| Formula | Symmetry | System | Functional | Result |
|---|---|---|---|---|
| MnAl5(21-30) surface | P-62m | - | r²SCAN | surface energy per unit area 1.15 J m⁻² |
| Ti10FeSb5 | I422 | - | r²SCAN | max. atomic moment 2.51 μ_B; magnetization 0.00 T; modulus of the electron spin polarization P(E_F) 0.00 %; lowest energy among non-FM spin configurations, referenced to FM -7 meV per magnetic atom |
| Hf3TiN4 | R-3m | - | r²SCAN | shear modulus 175 GPa; modulus of elasticity 433 GPa |
| Sb2(SO3)2(SO4) | C2/c | - | HSEsol | calculated E_gap 5.13 eV |
| Ra2HCl2F | P4/nmm | - | r²SCAN | total magnetic moment per atom 0.00 μ_B/atom |
| Mn2Fe3Ge | P2/c | - | r²SCAN | crystal density 7.98 g/cc; energy above the convex hull of competing phases 160 meV per atom; energy of cohesion 3.99 eV atom⁻¹; N(E_F) 0.51 per eV per atom |
| (C4H4N2)(C2I2) | P-1 | (100) surface | r²SCAN+rVV10 | surface energy per unit area 0.17 J m⁻² |
| Rh7In | Fm-3m | - | r²SCAN | crystal density 12.08 g/cc; energy above the convex hull of competing phases 30 meV per atom; energy of cohesion 5.16 eV atom⁻¹; N(E_F) 0.92 per eV per atom |